DFT results

With DFT-PBE, we obtain for a neutral Ni vacancy defect (Vac_Ni) in beta1-trinickel silicide (supercell of 32 atoms) (remark: doubtful) a density of states within about 0.4 eV of the Fermi energy of 0.562 states/eV per atom. With DFT-PBEsol, we obtain for a Pb substitutional on Zr (Pb_Zr) in ordered Hf0.5Zr0.5N in P4/mmm (6.25% Pb doping, +1% biaxial strain in the (001) plane) a density of states within about 0.4 eV of the Fermi energy of 0.322 states/eV per atom. With AM05, we obtain for indium nitride (110) in F-43m (t_film = 12.5 Å) a conduction band minimum below the vacuum level of 4.7 eV. In the lab, InN (P63mc) shows an electron affinity of 5.8 eV (approximate). Calculations on a Sb substitutional on Si (Sb_Si) in MgZnSiO4 in Imma (site fraction 1/4) with DFT-PBE (remark: doubtful) yield a computed largest energy gap near the Fermi level of 0.943 eV. Calculations on layered hexagonal aluminum nitride in P6_3/mmc with DFT (LDA) (remark: doubtful: it includes the strain energy of another functional's geometry) yield a formation enthalpy of -1.7 eV/atom. Measurements on AlN (hexagonal, P63mc) find a formation enthalpy of -318.6 kJ/mol, or -1.651 eV/atom. With PW91, we obtain for PtPd2 (001) in I4/mmm (t_film = 17.8 Å) a density of states within about 0.2 eV of the Fermi energy of 2.070 states/eV per atom. Calculations on ordered PtS0.5Se1.5 in P3m1 with optB88-vdW yield a density of states within about 0.4 eV of the Fermi energy of 0.229 states/eV per atom. With DFT-PBE, we obtain for KCNS (010) in Pbcm (t_film = 16.4 Å) a conduction band minimum below the vacuum level of 1.8 eV. Calculations on FeCo5 in P-6m2 with DFT-PBEsol yield a density of states within about 0.4 eV of the Fermi energy of 1.215 states/eV per atom, a spin polarisation near the Fermi level of -25.49 % and a maximum atom-resolved spin moment of 2.137 μ_B. Calculations on the (001) surface of CdO in Fm-3m (16.3 Å film) with PW91 yield a density of states within about 0.2 eV of the Fermi energy of 0.043 states/eV per atom. Calculations on N substituting for O (site 2 of 2) in BaZrO3 in Cmmm (under +0.8% of biaxial strain in the (110) plane, 8.33% N) with DFT-PBE yield a total spin moment ms of the cell of 1 μ_B and a maximum atom-resolved spin moment of 0.466 μ_B. Calculations on Mg6CdHgF16 in C2/m with DFT (LDA) (remark: doubtful: it includes the strain energy of another functional's geometry) yield an energy of mixing ΔE_mix (reference states: Mg3CdF8 and Mg3HgF8, both in space group P2/m) of 1.000 meV per atom. Calculations on PtNiGe2 (100) in Pmn2_1 (t_film = 5.4 Å) with MACE-MPA-0 (machine-learned potential) yield a γ_surf of 1.2 J/m2. Calculations on a sheet of rhombohedral Bi2Se3 in R-3m (3 layers) with DFT-HSE06 yield an ionization potential (IP) of 5.8 eV. With PET-OMAD-S+D3(BJ) (machine-learned potential), we obtain for HgZnTeSe in P3m1 a bulk modulus K of 51 GPa. Calculations on GeBi2I2 in R-3m with DFT (LDA) yield a stiffness matrix element C44 of 11.93 GPa.